LaHg3Al in I4mm, -1% biaxial strain in the (001) plane by HSEsol => calculated energy gap 0.00 eV